First-principles data

Within PBEsol, orthorhombic PtZn3 (No. 25) is found to have an electrical resistivity at 300 K of 9 uOhm cm.

Within PBEsol, hexagonal LaCuP (No. 194) is found to have an electrical resistivity at 300 K of 50 uOhm cm.